DFT results

When the process e⁻ + SnCl2(OH)2 → SnCl2(OH)⁻ + OH (DEA, gas phase) is calculated with B2GP-PLYP-D3(BJ)//ωB97X-D3(BJ) (remark: not checked against measurements), the thermodynamic threshold (T = 0 K) is -0.23 eV.

We ran r²SCAN with a full core hole on an O atom (neighbours Zn at 2.05 Å (which has 4 O), In at 2.08 Å (5 O), In at 2.17 Å (6 O), In at 2.18 Å (6 O)) in In-Ga-Zn oxide (amorphous, 5:1:6 metal atomic ratio) (pristine structure from quench run 1, 1 eV line broadening, absolute energy scale set by the measured peak of ZnO) (remark: such values missed their lab check; a learned potential made the glass) and found that its onset energy of the oxygen K-edge NEXAFS spectrum at the 0.25 Mb level is 531.66 eV, its normalized first moment of the O K-edge XAS spectrum over 528–548 eV is 538.31 eV, its location of the 1st of 2 maxima in the O K-edge absorption cross-section is 534.2 eV and its position of the 2nd of 2 oxygen K-edge absorption peaks is 537.4 eV.

When the reaction HCl* → Cl* + H* on Al-terminated θ-CuAl2(001) is calculated with optB88-vdW//rev-vdW-DF2 (remark: not checked against measurements), the energy change of the surface reaction, each species adsorbed on its own is -1.62 eV.

We ran transition-state theory on PBE0-D3(BJ) on r²SCAN+rVV10 geometries on one Ar atom in amorphous Si3N4 (remark: not checked against measurements; a learned potential made the glass; uncertain by an order of magnitude or more; a real film may be far more permeable; in some cells a lower path may be missing, or the gas only turns or shifts at the saddle, or counted from a lower form of the glass) and found that its lg P at 25 °C (permeability P in mol/(m·s·Pa), dilute permeant, median over 5 cells) is -133.3, its lg P at 200 °C (permeability P in mol/(m·s·Pa), dilute permeant, median over 5 cells) is -89.4, its lg P at 400 °C (permeability P in mol/(m·s·Pa), dilute permeant, median over 5 cells) is -67.1 and its lg P at 900 °C (permeability P in mol/(m·s·Pa), dilute permeant, median over 5 cells) is -44.6.

We ran r²SCAN+rVV10 on zinc at an interstitial site (Zn_{i}) in tungstenite (WS2) in P63/mmc, hexagonal and found that its zinc Bader net charge at a total defect charge of +2 is 1.08 e, its zinc Bader net charge at a total defect charge of +1 is 0.91 e and its zinc Bader net charge at a total defect charge of 0 is 0.75 e.

We ran LAK on r²SCAN geometries on a Zn atom (with a share of the trapped electrons; neighbours O at 1.97 and 2.07 Å; H at 1.93 Å; nearest metal In at 2.64 Å; 1.93 Å from the defect) at an O vacancy holding one H (charge -1; as H on metal; the missing O was bonded to 1 Ga and 2 Zn; nearest metals Ga at 1.8 Å, Zn at 2.1 Å, Zn at 2.6 Å, In at 2.9 Å and Ga at 3.1 Å) in low-density a-InGaZnO4 (ρ = 5.53 g/cm³) (remark: such values missed their lab check; a learned potential made the glass; the structure isn't a minimum in HSE06; it may ionize in a larger cell; metals trap two of the electrons, and in HSE06 such forms are almost never as stable as charge +1; includes a lasting rearrangement of the glass) and found that its ⁶⁷Zn NQCC (C_Q) is 28.0 MHz and its electric field gradient asymmetry parameter is 0.50.

When the reaction PtCl2(CO)2(g) + 2 SiH3CH3(g) → PtSi(s) + SiCl2(g) + 2 CO(g) + 3 H2(g) + 2 CH3(g) is calculated with ωB97M(2) with measured sublimation enthalpies and rev-vdW-DF2's formation energy of the solid (remark: the same calculation in ωB97M-V missed its lab check), the heat of reaction at 298 K (ΔH) is 3.16 eV.

When cobalt diffusing by the vacancy mechanism in molybdenum nitride MoN in Pnma, orthorhombic (on the Mo site, paired with a V_Mo, axes b < c < a) is calculated with RPBE on r²SCAN geometries (remark: the same calculation in r2SCAN missed its lab check; the perfect host can distort, which makes this less sure), the Ea for diffusion at constant cv is 2.11 eV.

When (In, Sb) co-doped anatase TiO2 (1 In_Ti + 1 Sb_Ti in 8 f.u.) (energetically preferred among sampled configurations, mechanically free) is calculated with DFT-LDA (remark: the same calculation in r2SCAN+rVV10 missed its lab check; these methods wrongly put other TiO2 phases below rutile), the E − E_rutile is 42.1 meV per formula unit.

When Sb on Ge's site in zinc-blende GeSi in F-43m (ordered model, charge +1, no free-carrier scattering, 1e20 defects/cm³) is calculated with HSE06 (partly with r²SCAN force constants) + T-matrix and Boltzmann transport (remark: the same calculation in r2SCAN missed its lab check on dopants that give free carriers; the real, disordered material conducts heat much less well), the κL (300 K, defect mass perturbation only) is 82.7 W/(m·K) and the κ_lat at room temperature with the defect modeled as a pure force-constant perturbation is 124 W/(m·K).

We ran optB88-vdW//rev-vdW-DF2 on the reaction 0.7234 W(s) + O2(g) → 0.04255 W17O47(s) (remark: not checked against measurements) and found that its electronic contribution to the reaction energy is -6.47 eV, its ΔrG at 200 °C, pi = 1 bar for every gas is -5.56 eV, its ΔrG at 300 °C, pi = 1 bar for every gas is -5.38 eV and its ΔrG at 400 °C, pi = 1 bar for every gas is -5.20 eV.

We ran r²SCAN+rVV10 on rescaled rev-vdW-DF2 geometries on stepped Ir(211) with one Ir atom at a depth of 2.2 Å replaced by Ta (remark: the same calculation in rev-vdW-DF2 missed its lab check on pure metals) and found that its substitution energy of Ta for Ir relative to bulk Ta and bulk Ir is -2.65 eV and its segregation energy E_seg with respect to the same type of site at a depth of 4.6 Å (negative if this site is favoured) is -0.52 eV.

When the gas-phase dissociation Zr(OEt)3 → Zr(OEt)2 + OEt is calculated with B2GP-PLYP-D3(BJ)//ωB97X-D3(BJ) (remark: not checked against measurements; a ground state's spin is unsure; a structure keeps a stray imaginary mode), the energy required to break the bond at T = 0 K is 5.29 eV.

We ran optB88-vdW//rev-vdW-DF2 on cyclo[CH(SiH2)CHCHCHCH](ads) → C5H5(ads) + SiH2(ads) over Si-terminated NiSi2 (111) (remark: the same calculation in rev-vdW-DF2 missed its lab check) and found that its Ea from the adsorbed reactant is 1.25 eV.

When an iron dopant on a silicon site (Fe_{Si}) in 4H-SiC (4H polytype, charge +2, spin 1, on the hexagonal site of Si, about C3v symmetry, nucleus: Fe with 4 C at 1.91 Å, part of the defect and with the most spin) is calculated with HSE (remark: may be spin-contaminated), the atomic spin population (Voronoi partitioning) is 2.826 electrons, the s-orbital spin population in the atom's PAW sphere is 0.023 electrons, the p-projected spin magnetization within the atom's PAW sphere is -0.027 electrons and the integrated d spin density inside the atomic PAW sphere is 2.737 electrons.

When WAl4 in Cm (r2SCAN structure, axes c < a < b) is calculated with r²SCAN + Boltzmann transport with a constant mean free path (remark: this method missed its lab check; the mean Hall coefficient's sign depends on the scattering that is assumed; so anisotropic that a polycrystal's value can lie far from the mean), the direction-averaged initial slope dρ_H/dB of the ordinary Hall resistivity at 295 K (negative if electron-like) is 4.41 ×10⁻¹⁰ m³/C.

When the nitrogen-phosphorus pair (N_{O}–P_{Si}) in low quartz (SiO2) (charge 0, C1 symmetry, local vibrational mode: the 3rd highest of 3, in a phonon gap) is calculated with PBEsol at r²SCAN's lattice (remark: its lab check passed, but had no case like this), the harmonic wavenumber is 984 1/cm.

We ran RPBE on r²SCAN geometries on Rh-for-Mo substitution in amorphous MoN (arithmetic mean over sites) (remark: not checked against measurements; a learned potential made the glass; sites were chosen for an easy hop of the host's atom) and found that its migration barrier into a neighboring Mo vacancy is 0.78 eV.

We ran rev-vdW-DF2 on an ordered monolayer of the carboxylic acid C3H6O2 (R-COOH → RCOO* + H*, R = ethyl, H* on a surface anion) on unmodified HfO2(001) in the monoclinic phase (Γ = 2.53 molecules nm⁻², 2/cell) (remark: this kind of calculation missed its lab check; includes a rearrangement of the surface) and found that its d_SAM (top uncoated-surface atom to top adsorbate atom, excl. H) is 3.1 Å.

We ran optB88-vdW on rev-vdW-DF2 geometries on an ordered monolayer of the carboxylic acid C7H5F9O2 (R-COOH → RCOO* + ½ H2, R = 1H,1H,2H,2H-perfluorohexyl) on bare Cu(111) (3.64 molecules per nm², 2 per cell) (remark: not checked against measurements) and found that its monolayer formation energy per molecule from the uncoated substrate and the vapor (negative values favorable) is -1.36 eV.

When MoOCl4* → MoCl4* + O* on the Si-terminated (10-11) surface of hexagonal MoSi2 is calculated with harmonic transition-state theory on r²SCAN+rVV10//rev-vdW-DF2 (remark: the same calculation in rev-vdW-DF2 missed its lab check on barriers; the surface itself rearranges; it probably has a faster way to split; only an estimate, as no saddle converged; further bonds break past the saddle), the lg(k_rev/s⁻¹) at 300 °C, site-normalised, unit coverages is 6.6.

We ran rev-vdW-DF2//r²SCAN+rVV10 on the reaction H* + H* → H2(g) (recombinative desorption) at two neighbouring top atoms (Ga-H and Ga-H) on H-covered GaN(0001), strained by +1.5% in its plane (75% H coverage of the top-layer atoms, lateral cell area 1.08 nm²) (remark: not checked against measurements) and found that its energy of reaction to the separated products is 2.18 eV, its ΔE_rxn (adsorbed products, before desorption) is 2.05 eV and its energy of desorption of the gaseous product is 0.14 eV.

We ran RPBE//r²SCAN+rVV10 on the reaction AsH2C(CH3)3(g) → AsHC(CH3)3* + H* (dissociative adsorption) at the two atoms of the upper terrace's last dimer (bare Si and bare Si) on rebonded SB steps on clean Si(001)-(2×1) (cell cross-section 4.73 nm² parallel to the surface) (remark: not checked against measurements; a bare dimer is flat rather than buckled in some state; a structure isn't fully relaxed; the steps were kept buckled, though a level form with spins is lower in some methods) and found that its reaction energy from separated reactants to product is -1.51 eV.

When a free-standing wurtzite (P6_3mc) ZnO(11-20) slab with 10 cation layers (surface oxygen replaced by fluorine (2 F per O), 1 O exchanged per side per 29 Å²) is calculated with r²SCAN+rVV10 (remark: not checked against measurements), the average cation Bader charge in cation layer 1 from the surface (averaged over both surfaces) is 1.34 e, the average cation Bader charge in cation layer 2 from the surface (averaged over both surfaces) is 1.28 e, the average cation Bader charge in cation layer 3 from the surface (averaged over both surfaces) is 1.27 e, the average cation Bader charge in cation layer 4 from the surface (averaged over both surfaces) is 1.27 e and the average cation Bader charge in cation layer 5 from the surface (averaged over both surfaces) is 1.27 e.